Computed values

4H-silicon carbide (P63mc), Fe_i, 4H polytype, neutral, 2 unpaired electrons, 1e20 defects/cm³, 300 K, relaxation-time approximation | r²SCAN + T-matrix and Boltzmann transport (remark: this method missed its lab check; leaves out scattering by the defect's spin or reorientation; rough, as an atom is too loosely held to be harmonic) | phonon frequency (below which 50% of the heat is carried): 2.4 THz | phonon mean free path (below which 50% of the heat is carried): 1800 nm